{"compound": "Fe4IrPd3", "space_group": "P4/mmm", "method": "PET-OMat-S (machine-learned potential)", "remark": "without LO-TO splitting", "highest zone-center phonon [cm⁻¹]": 250}
{"compound": "Hg2 Pb3 S4 Te1", "space_group": "#160", "method": "PET-MAD-S 1.6 (machine-learned potential)", "remark": "without LO-TO splitting", "highest zone-center phonon [cm⁻¹]": 231}
{"compound": "tin platinum telluride (SnPtTe4)", "space_group": "#74", "method": "PET-OMat-S (machine-learned potential)", "remark": "without LO-TO splitting", "highest zone-center phonon [cm⁻¹]": 169}
{"compound": "ordered Cd0.6Zn0.4Te", "space_group": "#119", "method": "Stillinger-Weber (force field)", "remark": "without LO-TO splitting", "highest zone-center phonon [cm⁻¹]": 259}
{"compound": "intermetallic Fr3RbAu4", "space_group": "#47", "method": "DFT-PBEsol", "remark": "without LO-TO splitting", "highest zone-center phonon [cm⁻¹]": 77}
{"compound": "Mg2HgZnSeTe3", "space_group": "Pmm2", "method": "PET-OMat-S (machine-learned potential)", "remark": "without LO-TO splitting", "highest zone-center phonon [cm⁻¹]": 267}
{"compound": "B1 C2 Sc2", "space_group": "#139", "system": "+1.5% biaxial strain parallel to (001), zero out-of-plane strain", "method": "DFT-PBEsol", "remark": "without LO-TO splitting", "highest zone-center phonon [cm⁻¹]": 1321}
{"compound": "intermetallic CoAu4Cu3", "space_group": "#47", "method": "PET-OMat-S (machine-learned potential)", "remark": "without LO-TO splitting", "highest zone-center phonon [cm⁻¹]": 193}
{"compound": "intermetallic Co5Ni2", "space_group": "#12", "method": "SevenNet-0 (machine-learned potential)", "remark": "without LO-TO splitting", "highest zone-center phonon [cm⁻¹]": 256}
{"compound": "intermetallic Cd6Ni", "space_group": "#148", "method": "SevenNet-l3i5 (machine-learned potential)", "remark": "without LO-TO splitting", "highest zone-center phonon [cm⁻¹]": 141}
{"compound": "intermetallic Sc3In5", "space_group": "#65", "method": "hybrid DFT (HSE06)", "remark": "without LO-TO splitting", "highest zone-center phonon [cm⁻¹]": 232}
{"compound": "intermetallic AgCuIn", "space_group": "#139", "method": "DFT (LDA)", "remark": "without LO-TO splitting", "highest zone-center phonon [cm⁻¹]": 186}